Computed values

* gaseous SnEt2⁺, doublet, cation of: diethyltin: ωB97X-D3(BJ) Sn-C distance (center to ligand) 2.154 Å, C-Sn-C angle 114 degrees
* stepped (0001) surface of 4H-SiC (bilayer step height), all other surface sites capped by H, reaction C2H2(g) → C2H2* (addition to dangling bonds; one C atom bonds to each site) at two neighbouring atoms of a step's edge (bare C and bare C), lateral cell area of 2.62 nm²: RPBE//r2SCAN+rVV10 (remark: not checked against measurements) adsorption energy before reaction (negative if bound) 0.08 eV, reaction energy (from the separated reactants to the product) -3.37 eV
* gas-phase ion-pair formation e⁻ + InH2(iPr) → InH2⁻ + iPr⁺ + e⁻: r2SCAN-D4//ωB97X-D3(BJ) (remark: not checked against measurements) thermochemical threshold energy at 0 K 8.10 eV
* a-Al2O3 on a-InGaZn4O7, Zn atom (bonded to 3 O at 1.86 to 1.95 Å; 3.1 Å from the defect's centre; 1.6 Å into the amorphous InGaZn4O7 from the interface) at an O vacancy with 2 N in place of 2 O beside it (charge +3; spin moment 1 μB; 1.3 Å into the amorphous Al2O3 from the interface) in a stack: PBEsol ΔSCF on HSE06 geometries (remark: atoms' shifts narrowly missed their lab check; one small model of the interface; the mean of any spin-split line; includes a wider rearrangement of the stack; atoms move off their sites) core-level Zn 2p binding-energy shift (relative to the mean line inside the amorphous InGaZn4O7 without the defect) 1.18 eV
* clean m-WO3(001), etch step HF(g) → F (on 1 W) + H (on 1 O) (HF splitting its H-F bond, starting over W and O), A = 1.08 nm² per surface cell: HSE06-D3(BJ)//r2SCAN+rVV10 (remark: not checked against measurements) activation barrier (from the adsorbed state) 0.60 eV, transition-state energy (relative to the separated reactants) 0.06 eV, reverse barrier 0.26 eV
* AlCl3 on AlN(10-10) with every top Al capped by one NH2 and every top N capped by one H, non-dissociative adsorption, θ = 1.08 nm⁻²: HSE06-D3//r2SCAN+rVV10 (remark: not checked against measurements) adsorption energy (against half a free Al2Cl6 molecule) -1.96 eV
* reaction CCC* → C2* + C* on Si-terminated C54-TiSi2(111): r2SCAN+rVV10//rev-vdW-DF2 (remark: not checked against measurements; the surface itself rearranges) reaction energy (each species adsorbed separately) 0.13 eV
* ferroelectric orthorhombic hafnia, B_O defect, 4a Wyckoff site, 3 Hf + 1 O neighbours at a mean 2.21 Å, growth conditions most favourable to the defect, Δμ_B = -1.57 eV, Δμ_O = -5.64 eV: r2SCAN with HSE06 band edges (remark: not checked against measurements) formation energy with Fermi level at valence band top (charge -2) 14.18 eV, formation energy with Fermi level at valence band top (charge -3) 18.47 eV
* α-cristobalite SiO2(101) with 4.9 single silanols per nm², C atom (in C3H8Si; bonded to 3 H and Si; one of 2 alike) of the adsorbed product of the step O-SiMe3* + H → O-SiMe2(CH2)* + H2 (earlier: SiMe3(NMe2) binds at O-H and loses NMe2 as HNMe2), coverage 0.61 per nm²: r2SCAN+rVV10 (remark: the product may have lower forms) bond length C-H 1.09 Å, bond length C-Si 1.86 Å, height above the adsorbate-free surface's top heavy atom 1.7 Å
* non-crystalline AlF3, reaction Al(HCOO)2* + F* + HCOOH(g) → Al(HCOO)3* + HF(g) at a top Al atom (originally bonded to 5 F), A = 1.39 nm² per surface cell: RPBE//r2SCAN+rVV10 (remark: not checked against measurements; a state may be metastable; one site of one small amorphous model) reaction energy of the ligand's uptake 0.62 eV
* amorphous Ga-Zn-O with Ga:Zn = 1:1, Ga atom (neighbours O at 1.83, 1.87, 1.89 and 1.91 Å; nearest metal Ga at 3.08 Å; 4.4 Å from the defect) at an O vacancy holding one H (charge 0; as H on metal; the missing O was bonded to 1 Ga and 3 Zn; nearest metals Zn at 1.7 Å, Zn at 2.0 Å, Ga at 2.2 Å, Zn at 2.7 Å and Ga at 3.3 Å): LAK on r2SCAN geometries (remark: not checked against measurements; a learned potential made the glass; the isotropic part lacks core polarization; this form is never the stable one in HSE06) isotropic ⁶⁹Ga hyperfine coupling 27.9 MHz, principal ⁶⁹Ga hyperfine value (smallest in size) 27.0 MHz, principal ⁶⁹Ga hyperfine value (middle in size) 27.3 MHz, principal ⁶⁹Ga hyperfine value (largest in size) 29.5 MHz
* amorphous In-Zn-O with In:Zn = 1:1, O atom (neighbours Zn at 2.00 Å (which has 4 O), Zn at 2.02 Å (4 O), Zn at 2.09 Å (4 O), In at 2.20 Å (6 O); 3.44 Å from the defect) at an O vacancy (charge 0; the missing O was bonded to 1 In and 3 Zn; nearest metals In at 1.7 Å, Zn at 1.7 Å, Zn at 1.7 Å, Zn at 2.6 Å and Zn at 3.3 Å): r2SCAN (remark: not checked against measurements; a learned potential made the glass; with the core hole its sign may differ) initial-state O 1s binding-energy shift (relative to its element's mean in the defect-free film) 0.17 eV, initial-state O 1s binding-energy shift (relative to the same atom without the defect) 0.69 eV
* wurtzite GaN with 25% Zn and 12.5% Nb on the cation sublattice, fully relaxed, single Ga30Zn12Nb6N48 SQS: r2SCAN+rVV10 mean Bader charge of Ga 1.66 e, mean Bader charge of Nb 2.36 e, mean Bader charge of Zn 1.12 e, mean Bader charge of N -1.61 e
* α-molybdenum disilicide (I4/mmm, #139): RPBE//rev-vdW-DF2 formation energy -0.47 eV/atom; vs lab value: formation enthalpy -31.48 kcal/mol (298 K)
* the aqueous cleavage of the Si-O bond of Si(OH)3-OSi(OH)3 (a cluster model of SiO2) by OH⁻, 6 further explicit waters, etchant at 1 mol/L, associative path: PBE0-D3(BJ)/SMD//B3LYP-D4 (remark: this method missed its lab check; in ωB97M-V/SMD it lies below a neighboring minimum, so is no barrier from that side) Gibbs energy of the second transition state relative to the separated reactants (2 H transfers, 25 °C) 14.4 kJ/mol
* gas-phase ion-pair formation e⁻ + Ta(NtBu)(NH2) → Ta(NH2)⁻ + NtBu⁺ (rearranged) + e⁻: r2SCAN-D4//ωB97X-D3(BJ) (remark: not checked against measurements) thermochemical threshold energy at 0 K 11.44 eV
* amorphous hydrogenated silicon carbonitride (a-SiCN:H) containing 21 at.% hydrogen (Si46N32C26H28 model), reaction Si-N + NH3 → Si-NH2 + H-N of one molecule with one Si-N bond, one typical 1.86 Å Si–N bond, bonded neighbours: 2 N and 2 C for the target Si, 3 Si for the outgoing N, whose back-bonds lie at 117° and 128° to the bond: PBE0-D3(BJ) on r2SCAN+rVV10 geometries (remark: barely checked against measurements; the glass is a bond-switching model; other bonds change too; this glass's gap and easiest reactions may be those of defects; probably about 0.2 eV too low, to judge by coupled cluster on molecules; a higher saddle may lie on the way) activation barrier (from the molecule's lowest state beside the bond) 2.98 eV
* gas-phase electron-impact dissociative ionization SnCl(NH2)2 + e⁻ → NH2⁺ + SnCl(NH2) + 2e⁻: PBE0-D3(BJ)//ωB97X-D3(BJ) (remark: not checked against measurements) thermochemical threshold energy at 0 K 12.31 eV
* bare W(110), reaction Hf(NEtMe)4 → Hf(NEtMe)3* + NEtMe* (Hf(NEtMe)4 = tetrakis(ethylmethylamido)hafnium), 1.13 nm² cell, gas at 10 Pa: transition-state theory on optB88-vdW//r2SCAN+rVV10 (remark: r2SCAN+rVV10 missed its lab check on sticking probabilities; crowded by its periodic images; the product can fall back, so it assumes a further step that takes 1 s; with estimated vibrations) log10 of the net rate per site in s⁻¹, ignoring competing reactions (150 °C) 2.5, log10 of the net rate per site in s⁻¹, ignoring competing reactions (250 °C) 2.0, log10 of the net rate per site in s⁻¹, ignoring competing reactions (350 °C) 1.6, log10 of the net rate per site in s⁻¹, ignoring competing reactions (450 °C) 1.4
* the reaction CH3CH2CH3* → CH3CH2CH2* + H* on Al/Ir-terminated IrAl(110): harmonic transition-state theory on optB88-vdW//rev-vdW-DF2 (remark: the same calculation in rev-vdW-DF2 missed its lab check on barriers) log10 of the forward rate constant in s⁻¹ (200 °C) 4.5, log10 of the forward rate constant in s⁻¹ (300 °C) 5.9, log10 of the forward rate constant in s⁻¹ (400 °C) 6.8, log10 of the backward rate constant in s⁻¹ (300 °C, per site at unit coverages) 6.0, log10 of the reaction probability per collision from the gas (300 °C) -6.0
* Si atom adsorbed on the mixed Si–Ti termination of Mn5Si3-type Ti5Si3(10-11), bulk-truncated surface, most stable termination: RPBE (remark: not checked against measurements; uses lower magnetic states in which it wasn't relaxed) effective formation energy (against the bulk, stoichiometric crystal at 300 °C) 0.75 eV
* gaseous Si(NMe2)3(iPr-amd), iPr-amd: N,N'-diisopropylacetamidinato: PBE0-D3(BJ) dipole moment 2.29 D, HOMO energy -6.05 eV, calculated HOMO-LUMO gap 5.74 eV, zero-point energy 1301.1 kJ/mol, standard entropy at 298 K 729 J/(mol K), harmonic wavenumber of the strongest infrared band 1709 cm-1
* the reaction CH2NC(CH3)NC* + O* → CHNC(CH3)NC* + OH* on Ru(10-15): harmonic transition-state theory on RPBE//rev-vdW-DF2 log10 of the forward rate constant in s⁻¹ (200 °C, per site at unit coverages) -4.6, log10 of the forward rate constant in s⁻¹ (300 °C, per site at unit coverages) -1.5, log10 of the forward rate constant in s⁻¹ (400 °C, per site at unit coverages) 0.7, log10 of the backward rate constant in s⁻¹ (300 °C, per site at unit coverages) 1.5
* monoclinic IGZO (P2/m, #10), (N_O + v_O) complex, Ga and Zn ordered in rows, charge 0, spin 1/2, on the O site with 2 Ga and 2 Zn at a mean 1.99 Å and the O site with 2 Ga and 2 Zn at a mean 2.03 Å, about C1 symmetry, nucleus: In with 6 O at 2.14 to 2.22 Å, 3.6 Å from the atom with the most spin: r2SCAN on HSE06 geometries (remark: this charge is never the stable one; the isotropic part lacks core polarization) isotropic ¹¹⁵In hyperfine coupling a 79.7 MHz, axial ¹¹⁵In hyperfine coupling b (A∥ = a + 2b) 1.76 MHz